Calculated properties

TM predicts that Ti6O [P-31m] (-3.6% biaxial strain in the (11-20) plane) has a density of states within about 0.2 eV of the Fermi energy of 0.789 states/eV per atom.

r²SCAN+SOC gives a sheet of NbSnSe4 (+2% biaxial strain in its plane) a density of states within about 0.2 eV of the Fermi energy of 0.476 states/eV per atom.

DFT (r2SCAN) predicts that Fe5Pt4Co [P4/mmm] has a density of states within about 0.2 eV of the Fermi energy of 0.538 states/eV per atom, a spin polarization near the Fermi level of -52.35 %, a polycrystalline shear modulus in the Voigt-Reuss-Hill approximation of 89.65 GPa, an E_VRH of 236.1 GPa, an elastic constant C11 of 369.2 GPa and an elastic constant C12 of 92.32 GPa.

rev-vdW-DF2 gives AuInSb (gold indium antimonide) [I4mm] a density of states within about 0.2 eV of the Fermi energy of 0.464 states/eV per atom and a mean carrier speed at the Fermi energy of 8.143 10⁵ m/s.

DFT (r2SCAN) gives the Co-Zn-Pb compound Co3Zn2Pb [P-3m1] a density of states within about 0.2 eV of the Fermi energy of 0.449 states/eV per atom.

mBEEF predicts that Ca2RuIrO6 [C2/m] has a density of states within about 0.2 eV of the Fermi energy of 0.395 states/eV per atom, a spin polarization near the Fermi level of -9.63 % and a highest spin moment of any atom of 1.362 Bohr magnetons.

DFT (LDA) gives the Ag-Co-Pt-Al compound Ag2Co2PtAl5 [C2/m] a density of states within about 0.2 eV of the Fermi energy of 0.436 states/eV per atom.

rev-vdW-DF2 predicts that the Pt-Ga compound PtGa [R-3m] has a density of states within about 0.2 eV of the Fermi energy of 0.348 states/eV per atom and a mean carrier speed at the Fermi energy of 8.648 10⁵ m/s.

PBEsol+SOC predicts that YCr4C4 (yttrium chromium carbide) [I4/m] has a density of states within about 0.2 eV of the Fermi energy of 0.839 states/eV per atom, a highest spin moment of any atom of 0.085 Bohr magnetons and a largest orbital moment magnitude on any atom of 0.003 Bohr magnetons.

SCAN predicts that Mg4RuAu3 [P4/mmm] has a density of states within about 0.2 eV of the Fermi energy of 0.525 states/eV per atom.

DFT-PBEsol predicts that Ge1 Mn2 Ni4 Si1 [P4/mmm] has a density of states within about 0.2 eV of the Fermi energy of 0.744 states/eV per atom, a spin polarization near the Fermi level of -32.31 %, a polycrystalline shear modulus in the Voigt-Reuss-Hill approximation of 36.61 GPa, an E_VRH of 103.2 GPa, an elastic constant C11 of 259.9 GPa and an elastic constant C12 of 118.1 GPa.

BEEF-vdW predicts that hcp Cu has a density of states within about 0.2 eV of the Fermi energy of 0.328 states/eV per atom, a mean carrier speed at the Fermi energy of 9.891 10⁵ m/s, a polycrystalline shear modulus in the Voigt-Reuss-Hill approximation of 46.28 GPa, an E_VRH of 123.1 GPa, an energy relative to the face-centred cubic (fcc) structure of 4.20 meV atom⁻¹ and a ν (Hill average) of 0.330. In experiments on Cu (fcc, Fm-3m), the shear modulus is 44.1 GPa (polycrystal, annealed bar) and the Young's modulus is 125 GPa (298 K). In experiments on Cu (phase not stated), the Poisson's ratio is 0.34 (298 K, approximate, includes dilute alloys).

optB88-vdW predicts that ordered VSe1.5Te0.5 [R3m] has a density of states within about 0.2 eV of the Fermi energy of 0.411 states/eV per atom, a spin polarization near the Fermi level of -62.17 % and a highest spin moment of any atom of 0.968 Bohr magnetons.

DFT (r2SCAN) gives WB4 [Immm] (+3.38% shear strain between [100] and [010]) a density of states within about 0.2 eV of the Fermi energy of 0.079 states/eV per atom, an E_strained − E_unstrained of 9.508 meV atom⁻¹ and a shear stress τ of 10.53 GPa.

DFT (r2SCAN) predicts that the Ti-Cu compound Ti3Cu5 [P4/mmm] has a density of states within about 0.2 eV of the Fermi energy of 0.451 states/eV per atom, a spin polarization near the Fermi level of -8.63 % and a highest spin moment of any atom of 0.407 Bohr magnetons.

MVS predicts that the Fe-Pd-Ni compound FePdNi4 [C2/m] has a density of states within about 0.2 eV of the Fermi energy of 0.894 states/eV per atom, a spin polarization near the Fermi level of -71.12 % and a highest spin moment of any atom of 3.126 Bohr magnetons.

r²SCAN+rVV10 predicts that As2 B4 In1 P3 [R3m] has a density of states within about 0.2 eV of the Fermi energy of 0.157 states/eV per atom.

DFT (LDA) gives the Mn-Fe-Pd-Ni compound MnFe2PdNi2 [P4mm] a density of states within about 0.2 eV of the Fermi energy of 0.991 states/eV per atom, a spin polarization near the Fermi level of -48.57 % and a highest spin moment of any atom of 3.292 Bohr magnetons.

AM05 gives the Ti-Ga-Sn compound Ti4GaSn [P-6m2] ((0001) in-plane biaxial strain of +1%, no out-of-plane cell relaxation) a density of states within about 0.2 eV of the Fermi energy of 1.084 states/eV per atom.

DFT-PBEsol predicts that Ag4 Bi1 Sb1 [F-43m] has a density of states within about 0.2 eV of the Fermi energy of 0.335 states/eV per atom.

TM gives Au6BBi2 [Fm-3m] (on the lattice of Pd6BBi2) a density of states within about 0.2 eV of the Fermi energy of 0.331 states/eV per atom.

r²SCAN-L predicts that the V-Cr compound V7Cr [I4/mmm] has a density of states within about 0.2 eV of the Fermi energy of 1.642 states/eV per atom.

DFT (LDA) predicts that Zr2CoPtCu2Sn2 [P-4m2] has a density of states within about 0.2 eV of the Fermi energy of 0.295 states/eV per atom.

DFT (LDA) gives delta′-NbN a density of states within about 0.2 eV of the Fermi energy of 0.211 states/eV per atom and a mean carrier speed at the Fermi energy of 4.441 10⁵ m/s.

HISS+SOC gives Zn2In2GaGe (zinc indium gallium germanide) [P1] a density of states within about 0.2 eV of the Fermi energy of 0.290 states/eV per atom.

mTASK predicts that PrAg3Sb2 [P-3m1] has a density of states within about 0.2 eV of the Fermi energy of 0.793 states/eV per atom, a spin polarization near the Fermi level of 83.61 % and a highest spin moment of any atom of 2.086 Bohr magnetons.

DFT-PBEsol gives the Ta-Ru-Al compound TaRu2Al5 [I4/mmm] (at a pressure of 6 GPa) a density of states within about 0.2 eV of the Fermi energy of 0.628 states/eV per atom, a polycrystalline shear modulus in the Voigt-Reuss-Hill approximation of 95.69 GPa, an E_VRH of 242.8 GPa, an elastic constant C11 of 311.1 GPa, an elastic constant C12 of 77.73 GPa and an elastic constant C13 of 141.1 GPa.

DFT-PBEsol predicts that HfZr4N5 [I4/mmm] (-1.2% biaxial strain in the (001) plane) has a density of states within about 0.2 eV of the Fermi energy of 0.311 states/eV per atom, an E_strained − E_unstrained of 7.197 meV atom⁻¹ and a ⟨σ_∥⟩ (tension positive) of -8.562 GPa.

WC gives CaPd2SiP [I4mm] (+1% uniaxial strain along [100]) a density of states within about 0.2 eV of the Fermi energy of 0.445 states/eV per atom.

v2-sregTM gives the Co-Pt-Pd compound Co6PtPd [Fm-3m] a density of states within about 0.2 eV of the Fermi energy of 0.923 states/eV per atom, a spin polarization near the Fermi level of -71.47 % and a highest spin moment of any atom of 1.841 Bohr magnetons.

DFT-PBEsol predicts that Fe1 H1 O1 Se1 [Pm] (biaxial ε_∥ = -1%, (010) plane) has a density of states within about 0.2 eV of the Fermi energy of 0.478 states/eV per atom, a highest spin moment of any atom of 2.846 Bohr magnetons, an E_strained − E_unstrained of 0.735 meV atom⁻¹ and a ⟨σ_∥⟩ (tension positive) of -0.774 GPa.

optB88-vdW gives YGe (yttrium germanide) [P6_3/mmc] (wurtzite input cell) a density of states within about 0.2 eV of the Fermi energy of 1.238 states/eV per atom, a mean carrier speed at the Fermi energy of 2.731 10⁵ m/s and a total energy with respect to the Cmcm structure of 525.1 meV atom⁻¹.